First-principles data

HfTa in R-3m by PET-MAD-S 1.6 (machine-learned potential) → volume 20 A^3/atom
W6Mo in No. 12, (110) facet, 8.6 Å thick by revPBE (remark: doubtful: it includes the strain energy of another functional's geometry) → surface energy γ 3.5 J/m²
SnGeSi in No. 156 by r²SCAN → DOS near E_F (about ±0.4 eV) 0.056 states/eV per atom
Hf2TiC3 in No. 164 by r²SCAN → cell length a 3.216 Å, unit-cell parameter c 7.843 Å
GaAlN2 in No. 156, (11-20) facet, 4.8 Å thick by LDA (remark: doubtful: it includes the strain energy of another functional's geometry) → surface energy γ 2.3 J/m²
4H-Cu in No. 194, (0001) facet, 4.2 Å thick by PBE+D4 → DOS near E_F (about ±0.2 eV) 0.347 states/eV per atom
WTaO4 in No. 113, neutral point defect V_O (next to 2 Ta and 1 W), pure-element reservoirs, 24-atom supercell by revPBE (remark: doubtful: it includes the strain energy of another functional's geometry) → E_f 5.4 eV
TiCoGe in No. 157 by PET-OMat-S (machine-learned potential) → volume 14 A^3/atom